Computed values

formula, system, functional, remark, result
F-terminated amorphous Al2O3 (7.2 F nm⁻²), "surface Al atom (bonded to 2 F and O, and to F of the adsorbate; 0.1 Å above the adsorbate-free surface's top heavy atom) beside reacted SiF4 (split into F3Si (on Al, F and O) and F (on Al)), coverage = 0.90/nm2", r²SCAN+rVV10, "one small patch, and a learned potential made the glass; the surface is metastable, as it has a lower form; other products may be lower", min. Al-F bond distance 1.65 angstrom; d_max(Al–F) 1.80 angstrom; Al-O bond distance 1.78 angstrom; r(Al_surf–F_ads) 1.64 angstrom
(101) face of alpha-cristobalite SiO2 carrying 4.9 hydroxyls per square nanometre as single silanols, "Al atom (bonded to 3 F, and to O of the surface) of intact adsorbed AlF3, coverage = 0.61/nm2", r²SCAN+rVV10, -, min. Al-F bond distance 1.64 angstrom; d_max(Al–F) 1.67 angstrom; Al–O bond length to the surface 1.88 angstrom; height above the topmost non-hydrogen atom of the adsorbate-free surface 1.6 angstrom